{"compound": "VMo2Si", "space_group": "P4_2/mmc", "method": "DFT-r2SCAN", "resistivity–mean free path product along the worst axis [×10⁻¹⁶ Ω m²]": 13.5}
{"compound": "Y5Co4", "space_group": "C2/m", "method": "DFT-r2SCAN", "resistivity–mean free path product along the worst axis [×10⁻¹⁶ Ω m²]": 61.7}
{"compound": "HfNbC", "space_group": "Pmn2_1", "method": "DFT-r2SCAN", "resistivity–mean free path product along the worst axis [×10⁻¹⁶ Ω m²]": 35.1}
{"compound": "Nb5Ru10ZnB4", "space_group": "P4/m", "method": "DFT-r2SCAN", "resistivity–mean free path product along the worst axis [×10⁻¹⁶ Ω m²]": 38.5}
{"compound": "LaPtGe2", "space_group": "Cmcm", "method": "DFT-r2SCAN", "resistivity–mean free path product along the worst axis [×10⁻¹⁶ Ω m²]": 36.9}
{"compound": "Co3Ni", "space_group": "Cmmm", "method": "DFT-r2SCAN", "resistivity–mean free path product along the worst axis [×10⁻¹⁶ Ω m²]": 7.59, "current spin polarisation P [%]": 55}
{"compound": "BaMg2Pt2", "space_group": "I4/mmm", "method": "DFT-r2SCAN", "resistivity–mean free path product along the worst axis [×10⁻¹⁶ Ω m²]": 24.1}
{"compound": "ZrCu2", "space_group": "P6/mmm", "method": "DFT-r2SCAN", "resistivity–mean free path product along the worst axis [×10⁻¹⁶ Ω m²]": 15.1}
{"compound": "CrFeNi2", "space_group": "I-4m2", "method": "DFT-r2SCAN", "resistivity–mean free path product along the worst axis [×10⁻¹⁶ Ω m²]": 14.0, "current spin polarisation P [%]": 24}
{"compound": "Y3Pt4In4", "space_group": "Immm", "method": "DFT-r2SCAN", "resistivity–mean free path product along the worst axis [×10⁻¹⁶ Ω m²]": 28.9}
{"compound": "Ca3Rh2Pd2As4", "space_group": "P-3m1", "method": "DFT-r2SCAN", "resistivity–mean free path product along the worst axis [×10⁻¹⁶ Ω m²]": 296}
{"compound": "ZrAuZn", "space_group": "Immm", "method": "DFT-r2SCAN", "resistivity–mean free path product along the worst axis [×10⁻¹⁶ Ω m²]": 28.0}